Calculated properties

| formula | symmetry | method | result |
|---|---|---|---|
| BaTaO₃ | #123 | PBEsol | mean density of states in a window of roughly ±0.4 eV centred on EF 0.229 states/eV per atom |
| Ta8Cu | I4/mmm | r²SCAN+D3(BJ)-ATM+SOC | cell volume per atom 17.3 Å3/atom |